- Ba5Nd8Mn4O21 (space group #87): r²SCAN+U net moment without 4f moments 0.00 μB per formula unit
- bismuth nickel manganese oxide (space group #146): r²SCAN+U formation energy -1.50 eV per atom
- Ag5AuSn2 (space group #55): r2SCAN calculated band gap 0.00 eV
- V6O11F (space group #1): r²SCAN+U volume 10.1 Å³ per atom